rev-vdW-DF2 gives inward transport of oxygen atoms at the (111)-oriented copper surface (the most weakly bound atom of an adsorbed layer of 5.9 O atoms/nm² (3 per cell), with the others left on the surface, from its most stable site on the surface to that up to 2.15 Å deep) (remark: not checked against measurements; the saddle leads to a state with another adatom moved) an overall barrier (without zero-point energy) of 1.16 eV.

RPBE//r2SCAN+rVV10 gives the ligand transfer F* + Al(C2H5)3 → C2H5* + AlF(C2H5)2, which hands C2H5 to a top Zr atom (originally bonded to 5 F and 3 O) on fluorine-terminated m-ZrO2(-111) with a F surface density of 18.0 nm⁻² (1.33 nm² cell) (remark: r2SCAN+rVV10 missed its lab check on barriers; a higher saddle may lie on the way; a lower path may exist; a more strongly bound state lies off this path; the starting site has a lower form; the surface is metastable, as it has a lower form) an overall barrier (largest rise from any state to a later one, desorption included) of 1.00 eV.

rev-vdW-DF2 predicts that inward transport of boron atoms at the (110)-oriented niobium surface (1.6 B atoms/nm², from its most stable site up to 2.15 Å deep to that 2.15 to 4.3 Å deep) (remark: not checked against measurements) has an overall barrier (without zero-point energy) of 1.38 eV, a zero-point correction to the barrier of -0.03 eV and a rate prefactor (300 °C) of 8.3e+12 s⁻¹.

r2SCAN+rVV10 on rescaled rev-vdW-DF2 geometries gives inward migration of nitrogen at the stepped (321) surface of molybdenum (the most weakly bound atom of an adsorbed layer of 5.4 N atoms/nm² (3 per cell), with the others left on the surface, from its most stable site on the surface to that up to 2.15 Å deep) (remark: not checked against measurements; a whole plane shifted sideways, so it may depend on the slab's size; the highest saddle may be that of a move along the surface; the saddle leads to a state with another adatom moved) an overall barrier (without zero-point energy) of 1.95 eV.